DFT results

According to TASK, a neutral N interstitial in Y8Ge3SbTe4 [R-3m] (32-atom cell) has a density of states within about 0.4 eV of the Fermi energy of 0.130 states/eV per atom. At the DFT-r2SCAN level, the (110) surface of BaPdZn2 [Cmcm] (11.8 Å film) shows a density of states within about 0.2 eV of the Fermi energy of 0.467 states/eV per atom. According to r2SCAN+rVV10, N_O in anti-CdI2-type Ti2O [P-3m1, trigonal] (site fraction 1/9) has a density of states within about 0.4 eV of the Fermi energy of 0.359 states/eV per atom. At the rev-vdW-DF2 level, hexagonal lithium barium silver phosphide LiBa2AgP2 (11-20) [P-6m2, hexagonal] (11.1 Å thick) (remark: doubtful: it includes the strain energy of another functional's geometry) shows a γ_surf of 0.89 J/m2. According to DFT-HSE06, Mo_Nb in tetragonal Nb-Pd-Zn compound NbPd3Zn2 [P4/mmm, tetragonal] (site fraction 1/4) has a substitution energy of 0.91 eV. According to DFT-HSE06, Zr_Hf in tetragonal Sc-Hf-Co-Zn compound ScHfCoZn [P4mm, tetragonal] (25% Zr doping) (remark: doubtful) has a net spin magnetization integrated over the cell of 4.393 μB and a largest local spin magnetic moment μ_spin of 1.775 μB. At the rVV10 level, monoclinic hafnium zirconium tantalum telluride HfZrTaTe6 [Cm, monoclinic] shows a ΔEf of -0.59 eV atom⁻¹. At the DFT (LDA) level, neutral Ga_Al in trigonal AlGa3Se2S2 [P3m1, trigonal] (32-site supercell, all Δμ = 0 relative to the elemental phases) (remark: doubtful: it includes the strain energy of another functional's geometry) shows an energy of formation of 0.48 eV. At the DFT (LDA) level, the (110) surface of Pb7S3Se4 [C2/m] (8.3 Å film) shows an E_vac − E_VBM of 4.99 eV. According to PBEsol+DMFT, Ni_Pt (next to 8 Al and 4 Pt) in tetragonal Mn-Pt-Al compound MnPt3Al2 [P4/mmm, tetragonal] (site fraction 1/12) has a highest long-lived on-site d-electron moment in the paramagnetic (PM) phase of 3.914 μB and a maximum short-time (τ = 0) d-shell moment of 4.010 μB. At the vdW-DF2 level, rhombohedral Ca-Mg-Zn compound Ca2Mg4Zn (0001) [R-3m, rhombohedral] (22.2 Å thick) shows a γ_surf of 0.41 J/m2. According to DFT-PBEsol, neutral V_Fe (6-fold site) in hexagonal Gd-Fe compound GdFe5 [P6/mmm, hexagonal] (supercell of 36 atoms) has a density of states within about 0.4 eV of the Fermi energy of 1.086 states/eV per atom, a spin polarization near the Fermi level of -6.41 %, a net spin magnetization integrated over the cell of 9.837 μB and a largest local spin magnetic moment μ_spin of 7.138 μB. According to DFT-r2SCAN, cubic manganese iron arsenide Mn2FeAs [F-43m, cubic] (remark: doubtful) has a magnetic moment of 0.75 μB/atom. According to MACE-MPA-0 (machine-learned potential), monoclinic Pb6S2Te3Se [Cm, monoclinic] has a ΔEf of -0.47 eV atom⁻¹. According to MACE-MPA-0 (machine-learned potential), hexagonal SrHOI [P6_3mc, hexagonal] has a G_VRH of 10.19 GPa, a Young's modulus E in the Hill approximation of 27.74 GPa, a C11 of 55.76 GPa, a C12 of 26.82 GPa, a C13 of 18.89 GPa and a C33 of 60.52 GPa. At the DFT-r2SCAN level, rhombohedral Ba-Pd-Ni-Ga compound BaPdNiGa (11-20) [R3m, rhombohedral] (8.6 Å thick) shows an electron work function of 2.95 eV. According to DFT-HSE06, orthorhombic magnesium carbide Mg2C3 (001) [Pnnm, orthorhombic] (9.3 Å thick) has a calculated direct band gap of 1.706 eV. According to HSE06+D3(BJ), a free-standing 2D crystal of rhombohedral Ta2CSb2 [R-3m, rhombohedral] (1-layer slab) (remark: doubtful: it includes the strain energy of another functional's geometry) has a ΔEf of -0.28 eV atom⁻¹. At the DFT-PBEsol level, tetragonal Ca-Ag-Zn-Al compound Ca2Ag4Zn3Al [P-4m2, tetragonal] (remark: doubtful: it relaxed to a cell whose proportions differ from the given one's by over 8%) shows a density of states within about 0.4 eV of the Fermi energy of 0.419 states/eV per atom. At the DFT-PBEsol level, tetragonal Ba-Sr-Ca-Bi compound Ba4Sr3CaBi4 [I-42m, tetragonal] (remark: doubtful: the cell and its end members may not have kept one structure) shows a mixing enthalpy with respect to P4/nmm BaCaBi and P4/nmm BaSrBi of 5.867 meV per atom. At the DFT-r2SCAN level, neutral B_i in orthorhombic scandium niobium boride ScNbB3 [Cmcm, orthorhombic] (50-site supercell, all Δμ = 0 relative to the elemental phases) shows an energy of formation of 2.38 eV. At the DFT-PBEsol level, neutral Mg_Al (4-fold site) in orthorhombic barium magnesium aluminum silicide BaMgAl2Si [Imm2, orthorhombic] (supercell of 25 atoms) shows a density of states within about 0.4 eV of the Fermi energy of 0.327 states/eV per atom. At the DFT-PBEsol level, hexagonal Co-Ni compound Co5Ni (10-10) [P-62m, hexagonal] (3.7 Å thick) shows a density of states within about 0.2 eV of the Fermi energy of 1.308 states/eV per atom, a spin polarization near the Fermi level of -74.96 % and a largest local spin magnetic moment μ_spin of 1.920 μB. According to r2SCAN+D3(BJ), trigonal lanthanum lead iodide La2PbI2 [P-3m1, trigonal] has an a-axis lattice constant of 4.651 angstrom and a unit-cell edge length c of 10.89 angstrom.